First-principles data

[TASK] C replacing O, with added H, close to the interface of the a-SiO2/a-InGaZnO4 heterostructure, model no. 2, d_int = 3.4 Å (in a-InGaZnO4, from interface #2) (remark: one site in one model; a metastable level in HSE06; includes a wider rearrangement of the stack; the same calculation in HSE06 missed its lab check): Fermi level above the amorphous InGaZnO4 VBM at which charge states +2 and +1 have equal formation energy = 1.22 eV, Fermi level above the amorphous InGaZnO4 VBM at which charge states +1 and 0 have equal formation energy = 1.47 eV